Calculations on S substituting for Si at the (110) twin boundary in MnP-type NiSi (1.47 solute atoms per nm²) with r²SCAN (remark: not checked against measurements) yield an E$_{seg}$ at the most stable site vs. the same site type in bulk NiSi (negative if bound) of -0.30 eV.
With HISS, we obtain for P incorporated on the Si sublattice in hafnon (HfSiO$_4$) (net spin 1 μB at charge -4 and 0 μB at charge -5) (remark: it has rearranged away from the named sites; one charge is never the lowest (negative U); an unsure charge correction; one vibration describes it poorly; such values missed their lab check) a HR factor, q = -4, starting at the q = -5 geometry of 35, a ħω_eff, charge state q = -4, along the -4/-5 configuration coordinate of 56 meV, a HR factor, q = -5, starting at the q = -4 geometry of 60, a ħω_eff, charge state q = -5, along the -4/-5 configuration coordinate of 30 meV and an emission linewidth at 0 K for hole capture by the -5 charge state of 0.50 eV.
Calculations on Si2Cl6 adsorbed on Si-terminated NbSi2(10-12) with rev-vdW-DF2 (remark: this method missed its lab check on binding energies) yield a harmonic-oscillator adsorption free energy at 10 Pa, 200 °C of 0.79 eV, a harmonic-oscillator adsorption free energy at 10 Pa, 300 °C of 1.05 eV and a harmonic-oscillator adsorption free energy at 10 Pa, 400 °C of 1.31 eV.
With a collision-limit estimate on CCSD(T)//PBE0-D3(BJ), we obtain for the gas-phase reaction Co(allyl)(CO)3 → Co(allyl)(CO)2 + CO (remark: not checked against measurements; a large T1 diagnostic) a log10(k∞,max/s⁻¹) at 200 °C of 6.1, a log10(k∞,max/s⁻¹) at 300 °C of 8.2 and a log10(k∞,max/s⁻¹) at 400 °C of 9.7.